La$_4$MnFe$_3$Si$_4$ (space group I$\bar{4}$2m) | PBE (remark: doubtful: it includes the strain energy of another functional's geometry) | formation energy per atom: -0.55 eV per atom
Ga2Al4PAs5 (space group P3m1), neutral Al vacancy (site 4 of 4), 36-atom cell, from the pure elements | PBEsol (remark: doubtful) | defect formation energy: 3.76 eV
InGa$_2$B$_3$N$_3$P$_3$ (space group P31m) | PBE (remark: doubtful: the gap is so narrow that the bands may be inverted) | m$_h$* (harmonic average over directions): 0.350 m_0
Li$_4$La$_2$TlIn (space group R$\bar{3}$m), Zn at the Tl position, substitution level 1/4 | MACE-MPA-0 (machine-learned potential) | energy of substitution: 1.26 eV
SiGeO$_4$ (space group P$\bar{4}$m2) | rev-vdW-DF2 | lattice parameter along the a axis: 2.939 Å | unit-cell edge length c: 7.797 Å | volumetric mass density: 4.061 g cm⁻³ | mean nearest-neighbor separation: 1.722 Å | average bond length from Ge to its 4 closest atoms: 1.775 Å
Cd$_2$Zn$_2$Te$_3$Se (space group Fmm2) | HSE06 (remark: doubtful: it includes the strain energy of another functional's geometry) | ΔH$_{mix}$ relative to CdZnTe$_2$ (P$\bar{4}$m2) and CdZnSe$_2$ (P$\bar{4}$m2): 9.499 meV atom⁻¹
Cd$_2$SeTe (space group P$\bar{4}$m2), biaxially strained by -2.4% in the (001) plane | optB88-vdW | computed HOMO-LUMO gap: 0.163 eV
ZnGeN$_2$ (space group R3m) | WC (remark: doubtful: it includes the strain energy of another functional's geometry) | formation energy per atom: -0.25 eV per atom